DFT results

We ran PBEsol on the (1 0 0) surface of Pd8AgZn2 (space group C2/m) (19.6 Å film) and found that its E_surf is 1.82 J/m2.
When the (1 0 0) surface of UIr2Ge2 (space group P4/nmm) (4.1 Å film) is calculated with r2SCAN (remark: not the ground state; doubtful: it includes the strain energy of another functional's geometry), the E_surf is 1.28 J/m2.
We ran LDA on the (1 0 0) surface of In2AlPAs2 (space group I-4m2) (6.2 Å film) (remark: doubtful: it includes the strain energy of another functional's geometry) and found that its E_surf is 0.85 J/m2.
When the (1 0 0) surface of K2CuNbSe4 (space group Fddd) (5.7 Å film) is calculated with HSE06 (remark: doubtful: it includes the strain energy of another functional's geometry), the E_surf is 0.81 J/m2.
We ran r²SCAN+rVV10 on the (1 0 0) surface of MgPt2In (space group I4/mmm) (6.2 Å film) and found that its E_surf is 1.55 J/m2.
We ran PBEsol on the (1 0 0) surface of Fe6Ga2Al (space group C2/m) (7.9 Å film) (remark: doubtful: the cells may differ in a second way, such as a distortion that only some of them made, so their differences needn't come from the stated change) and found that its E_surf is 2.04 J/m2.
When the (0 0 1) surface of LaTiO3 (space group C2/m) (17.5 Å film) is calculated with MACE-MPA-0 (machine-learned potential), the E_surf is 0.89 J/m2.
When the (010) surface of Ag2CuAl2 (space group Imm2) (5.6 Å film) is calculated with r2SCAN, the E_surf is 1.27 J/m2.
We ran HSE06 on the (0 1 0) surface of VNiGe (space group P21/m) (12.1 Å film) (remark: doubtful: it includes the strain energy of another functional's geometry) and found that its E_surf is 2.25 J/m2.
We ran r2SCAN on the (100) surface of Au8Ag3 (space group C2/m) (8.8 Å film) and found that its E_surf is 1.11 J/m2.
We ran WC on the (1 0 0) surface of La2Ni2In (space group P4/mbm) (3.8 Å film) (remark: doubtful: it includes the strain energy of another functional's geometry) and found that its E_surf is 1.28 J/m2.
When the (1 0 0) surface of BaCuAs (space group I41md) (4.4 Å film) is calculated with optPBE-vdW (remark: doubtful: it includes the strain energy of another functional's geometry), the E_surf is 0.76 J/m2.
When the (1 1 0) surface of B2 ScPt (space group Pm-3m) (13.8 Å film) is calculated with r2SCAN, the E_surf is 1.23 J/m2.
We ran SCAN+rVV10 on the (100) surface of Ca2AsH (space group P4/nmm) (8.7 Å film) (remark: doubtful: it includes the strain energy of another functional's geometry) and found that its E_surf is 0.76 J/m2.
When the (1 0 1) surface of PtAuSn4 (space group P4/mmm) (15.2 Å film) is calculated with r2SCAN, the E_surf is 0.45 J/m2.
We ran TM on the (100) surface of MgZn2Al2 (space group I4/mmm) (7.7 Å film) (remark: doubtful: it includes the strain energy of another functional's geometry) and found that its E_surf is 1.26 J/m2.
We ran BEEF-vdW on the (1 0 1) surface of CdS (space group P42/mnm) (10.7 Å film) (remark: doubtful: it includes the strain energy of another functional's geometry) and found that its E_surf is 0.43 J/m2.
We ran r²SCAN+SOC on the (1 0 0) surface of TaPd2 (space group Immm) (4.3 Å film) (remark: doubtful: it includes the strain energy of another functional's geometry) and found that its E_surf is 2.36 J/m2.
We ran r2SCAN on the (110) surface of TiNb (space group P4/nmm) (9.2 Å film) and found that its E_surf is 2.03 J/m2.
When the (0 0 1) surface of LaRhGe (space group C2/m) (10.4 Å film) is calculated with WC (remark: doubtful: it includes the strain energy of another functional's geometry), the E_surf is 1.01 J/m2.
We ran optB88-vdW on the (1 0 0) surface of SrPdAl3 (space group I4mm) (10.8 Å film) (remark: doubtful: it includes the strain energy of another functional's geometry) and found that its E_surf is 1.11 J/m2.
We ran MACE-MPA-0 (machine-learned potential) on the (1 1 0) surface of Ga2SiS (space group I-42d) (9.8 Å film) and found that its E_surf is 0.57 J/m2.
We ran HSE06 on the (11-20) surface of Sr2NiCu3Si2 (space group P3m1) (6.1 Å film) (remark: doubtful: it includes the strain energy of another functional's geometry) and found that its E_surf is 1.11 J/m2.
We ran LDA on the (1 0 0) surface of Mg2SnSiAs4 (space group I-4) (9.0 Å film) (remark: doubtful: it includes the strain energy of another functional's geometry) and found that its E_surf is 0.89 J/m2.